First-principles data

## IrLaGe3 [I4mm], (001) facet, outermost layer La, subsurface Ge
r²SCAN results
work function φ: 2.61 eV

## chalcopyrite AgAlSe2 [I-42d], Mg on Al's site
r2SCAN with HSE06 band edges results
number of unpaired electrons in the 0 charge state: 1
number of unpaired electrons in the -1 charge state: 0.00